C<sub>49</sub>-TiSi<sub>2</sub> deposited on CdZnTe<sub>2</sub>(110) was studied in r2SCAN with HSE06 band edges (remark: this method failed a lab check: a barrier's change between two contacts on one III–V crystal; this method failed a lab check: a barrier's change between two nitrides or other such compounds on Si or Ge), where its electron barrier height equals 0.52 eV and its hole barrier height equals 0.96 eV.